{"compound": "W", "space_group": "Im-3m", "system": "ordered alloy with Cr on 1 of 16 W sites, neutral W15Cr cell of symmetry Pm-3m, in tension along [100], other stresses relaxed", "method": "r2SCAN meta-GGA", "remark": "run without spin, though a magnetic state lies lower at the highest stress", "d(W–W) (most elongated W–W bond, tensile strain ε = 0%) [Å]": 3.177, "d(W–W) (most elongated W–W bond, tensile strain ε = 1%) [Å]": 3.209, "d(W–W) (most elongated W–W bond, tensile strain ε = 2.5%) [Å]": 3.257, "d(W–W) (most elongated W–W bond, tensile strain ε = 5%) [Å]": 3.339, "d(W–W) (most elongated W–W bond, tensile strain ε = 7.5%) [Å]": 3.419, "d(W–W) (most elongated W–W bond, tensile strain ε = 10%) [Å]": 3.503}